Computed values

Calculations on the orthorhombic RbKPt2O4(010) surface in Amm2 (7.1 Å film) with r²SCAN yield a mean nearest-neighbour (NN) spacing of 2.148 Å, a film thickness t from the outermost nuclear positions of 4.562 Å and a shortest interatomic distance of 1.958 Å. With LDA, we obtain for the orthorhombic HfSiC2(010) surface in Pmc21 (12.4 Å film) (remark: doubtful: it includes the strain energy of another functional's geometry) an E_surf of 2.4 J m-2. With HSEsol, we obtain for a slab cut parallel to the (100) plane of BaGaAlTe4 (about 8 Å thick (on the ordered crystal's own axes)) a calculated minimum direct band gap of 2.301 eV. Calculations on the (010) surface of WMoSiGe3 in Cm (8.2 Å film) with MACE-MPA-0 (machine-learned potential) yield an E_surf of 2.0 J m-2. With BLYP, we obtain for Cu replacing Si in tetragonal silicon disulfide in I-42d (1 in 8) (remark: doubtful: it includes the strain energy of another functional's geometry) a substitution energy E_sub of 3.6 eV. With HSE06, we obtain for monoclinic SrIrRh2In4 in C2/m a density of electronic states g(E) within roughly 0.4 eV on either side of the Fermi level of 0.388 states/eV per atom. Calculations on Pd4Au2Cu5 in C2/m with EAM (force field) yield a shear modulus (VRH average) of 37.38 GPa, a polycrystalline Young's modulus (Hill) of 103.3 GPa, a Poisson's ratio (Voigt–Reuss–Hill average) of 0.382, a longitudinal sound speed in the polycrystalline material of 3.994 km/s, a polycrystalline transverse sound velocity of 1.743 km/s and a Debye temperature derived from elastic moduli of 243.4 K. Calculations on the tetragonal YNi2Al2(100) surface in I4/mmm (6.0 Å film) with HSE06 (remark: doubtful: it includes the strain energy of another functional's geometry) yield an E_surf of 1.6 J m-2. With HSE06+D3(BJ), we obtain for Mg substituting for Ge in GeS2 in P42/nmc (1 in 8) (remark: doubtful: it includes the strain energy of another functional's geometry) a substitution energy E_sub of 1.1 eV. With rVV10, we obtain for a sheet of MnPdTe2 in R3m (3 layers) a magnetic moment per atom of 0.9 μB/atom. Calculations on Fe replacing Cr (12-fold site) in cubic Cr23C6 in Fm-3m (1 in 23) with MS0 yield a substitution energy E_sub of -0.6 eV. With r²SCAN, we obtain for Zr replacing Pd in B2 PdAl (1 in 16) a density of electronic states g(E) within roughly 0.4 eV on either side of the Fermi level of 0.400 states/eV per atom.